Within HSE06 hybrid DFT, monoclinic Ba3Er2Cu2PtO10 (space group C2/m) (remark: 4f moments left out) is found to have a size of the largest magnetic moment inside any copper atomic sphere of 0.69 μ_B.

Within r2SCAN meta-GGA, CaLa4Y (space group P4/mmm) is found to have a shear modulus G of 14.9 GPa, a tensile modulus of 37.1 GPa, a Poisson's ratio of 0.24, a density of 4.96 g cm⁻³, a B of 23.7 GPa and a universal elastic anisotropy index of 1.6.

Ag2Ta2O3F6 (space group P212121) was studied in r2SCAN meta-GGA, where its electron occupation of the 2p subshell per fluorine atom equals 5.6 and its F 2p-band center vs. VBM (occupied states) equals -3.94 eV.

Within r²SCAN+U, monoclinic SrLaCoFeO6 (space group Cm) is found to have a hole mass 17° off the c-axis of 0.43 m_0, a hole eff. mass (17° from bc-plane normal) of 0.47 m_0 and a hole effective mass along the b axis of 0.50 m_0.